Calculated properties

| crystal | space group | system | theory | remark | result |
|---|---|---|---|---|---|
| AuInO2 | P63/mmc | - | PBEsol | - | a-axis lattice constant 3.313 Å; cell parameter along the c axis 12.34 Å; crystallographic density Dx 9.732 g/cm3; ⟨dNN⟩ 2.072 Å; minimum first-shell coordination distance d_min of O 2.035 Å; d_max from O to its first coordination shell 2.182 Å |
| Hg2MgHfSe4 | P-3m1, No. 164 | - | PET-OMat-S (machine-learned potential) | - | average volume per atom 28 Å³/atom |
| rock salt lanthanum monoselenide | Fm-3m, No. 225 | 3 GPa | PET-OMat-S (machine-learned potential) | without LO-TO splitting | maximum zone-center phonon frequency (no LO-TO splitting) 190 cm⁻¹ |
| thallium thiogallate (TlGaS2) | P3m1, No. 156 | - | PBE+D3(BJ) | without LO-TO splitting | maximum zone-center phonon frequency (no LO-TO splitting) 303 cm⁻¹ |
| BaPd2 | Fd-3m, No. 227 | at the lattice parameters of CaPd2 | PET-OMat-S (machine-learned potential) | - | minimum optical phonon frequency ω_min at the Γ point (imaginary modes negative) 89.20 cm⁻¹ |
| ordered PbS0.5Se0.5 | R-3m, No. 166 | +1% equibiaxial strain in (0001) | r²SCAN | - | average volume per atom 28 Å³/atom |
| ordered Ge0.5Sn0.5O2 | Cmmm, No. 65 | uniaxial strain ε = +3% along [010] | PBEsol | without LO-TO splitting | maximum zone-center phonon frequency (no LO-TO splitting) 746 cm⁻¹ |
| MgCuP | Pnma | +2% biaxial strain in the (100) plane | LDA | - | strain energy 8.203 meV atom⁻¹; mean in-plane stress (negative in compression) 4.553 GPa |